First-principles data

Q: What does r2SCAN meta-GGA give for TiPt2Zn (I4/mmm)?
A: The bulk elastic modulus is 214 GPa.

Q: What does r2SCAN meta-GGA give for CmF4 (Imma)?
A: The bulk elastic modulus is 42 GPa.

Q: What does r2SCAN+rVV10 give for AcNaS2 (I41/amd)?
A: The bulk elastic modulus is 44 GPa.

Q: What does DFT (PBE) give for VMn (Pm-3m)?
A: The bulk elastic modulus is 243 GPa.

Q: What does r2SCAN meta-GGA give for Li2O2Zn (R-3m)?
A: The bulk elastic modulus is 63 GPa.

Task: estimate the r2SCAN+rVV10 result for HgSe2TeTl4 (Ibam).
Answer: bulk elastic modulus 27 GPa

Task: estimate the r2SCAN meta-GGA result for CuGaSnS4 (Imma).
Answer: bulk elastic modulus 85 GPa

Q: What does r2SCAN meta-GGA give for BCe2Rh6 (Fm-3m) (ISPIN = 1)?
A: The bulk elastic modulus is 194 GPa.

Task: estimate the r2SCAN meta-GGA result for TiFeAlC (P4/nmm).
Answer: bulk elastic modulus 167 GPa

Q: What does r2SCAN meta-GGA give for CeCo2Si2 (I4/mmm) (ISPIN = 1)?
A: The bulk elastic modulus is 146 GPa.

Q: What does r2SCAN meta-GGA give for Cs3BAs2 (C2/c)?
A: The bulk elastic modulus is 15 GPa.

Task: estimate the r2SCAN meta-GGA result for B4CTi2V (P3m1).
Answer: bulk elastic modulus 267 GPa